First-principles data

| Crystal | Symmetry | Case | Functional | Remark | Result |
|---|---|---|---|---|---|
| rhombohedral LaBr2 | No. 160 | atomically thin sheet, 4-layer-thick film | rev-vdW-DF2 | - | electronic DOS in a window of about ±0.2 eV centered on the Fermi energy 1.503 states/eV per atom |
| PtSSe | R-3m | sheet, 4 layers | rVV10 | - | energy of cleavage 0.6 J m⁻² |
| Ag2Te2Se | P-1 | S substituting for Te, 1 in 14 | HSE06 | doubtful: it includes the strain energy of another functional's geometry | substitution energy 0.1 eV |
| tetragonal Rh3PtAl4 | No. 123 | - | PBEsol | - | formation enthalpy -1.0 eV per atom |
| trigonal NaTl2CrCl6 | No. 164 | - | r²SCAN+rVV10 | - | largest on-site spin moment 2.814 μ_B |
| PtCu3 | I4/mmm | Pd substituting for Cu (site 2 of 2), 1 in 24 | PET-OMat-S (machine-learned potential) | - | substitution energy 0.1 eV |
| triclinic PbSnS2 | No. 1 | - | B3PW91 | doubtful | calculated gap between the highest occupied and lowest unoccupied levels 0.093 eV |
| tetragonal Cs2Ga3 | No. 139 | (101) surface plane, film 5.8 angstroms in thickness | WC | - | conduction band minimum below the vacuum level 1.2 eV |
| tetragonal CuO | No. 131 | - | SCAN | - | electronic DOS in a window of about ±0.4 eV centered on the Fermi energy 0.558 states/eV per atom |
| Cr2Rh3Pt4 | C2/m | - | PBEsol | not the ground state | volume 14 Å^3/atom |
| KAg2 | P63/mmc | (10-10) surface, 9.9 Å film | LDA | - | electronic DOS in a window of about ±0.2 eV centered on the Fermi energy 0.312 states/eV per atom |
| Sc4Sb3Se | Pmm2 | neutral Se vacancy, 32-atom cell | LDA | - | electronic DOS in a window of about ±0.4 eV centered on the Fermi energy 0.492 states/eV per atom |
| Cu3Au-type TiPt3 | - | - | PBEsol+DMFT | - | largest local d moment surviving at long times in the paramagnet 0.109 μ_B; largest instantaneous d-shell magnetic moment 1.555 μ_B |
| hexagonal TaW3Se6Te2 | No. 187 | neutral Te vacancy, 36-atom simulation cell, with respect to the elemental phases | r²SCAN+rVV10 | - | defect formation enthalpy ΔH_f 2.4 eV |
| tetragonal SrRuP | No. 129 | (100) surface plane, film 10.0 angstroms in thickness | PBEsol | - | surface energy 1.3 J m⁻² |
| monoclinic Ni2Ge3O8 | No. 12 | (110) surface plane, film 9.8 angstroms in thickness | r2SCAN | - | conduction band minimum below the vacuum level 4.8 eV |
| hexagonal MnFeSi | No. 189 | - | r2SCAN | - | electronic DOS in a window of about ±0.2 eV centered on the Fermi energy 0.552 states/eV per atom; spin polarisation in the vicinity of the Fermi level -55.22 %; Hill shear modulus 85.81 GPa; polycrystalline Young's modulus (Hill) 219.0 GPa; C11 292.6 GPa; C12 96.53 GPa |
| ZnWF6 | R-3 | - | OFR2 | - | electronic DOS in a window of about ±0.4 eV centered on the Fermi energy 1.007 states/eV per atom |
| trigonal Sn2GeSe3 | No. 156 | - | HISS | - | calculated min. direct gap 0.463 eV; hole effective mass (harmonic mean over directions) 0.145 m₀ |
| FeB2O4 | C2/c | - | PBEsol+U | not the ground state | largest on-site spin moment 3.747 μ_B |
| tetragonal Y4IrAg3 | No. 123 | (110) surface plane, film 7.4 angstroms in thickness | r2SCAN | - | electronic DOS in a window of about ±0.2 eV centered on the Fermi energy 0.765 states/eV per atom |
| monoclinic InHBr | No. 12 | (001) surface plane, film 13.4 angstroms in thickness | PBEsol | - | film thickness t from the outermost nuclear positions 11.51 angstrom; shortest interatomic distance 0.763 angstrom |
| orthorhombic BeCd2O3 | No. 36 | substitutional Zn impurity at the Cd site, 1/16 substitution | PBEsol | - | substitution energy -0.7 eV |
| tetragonal LiAgAl2Se4 | No. 82 | - | PBEsol | - | electron effective mass 0.18 m₀ |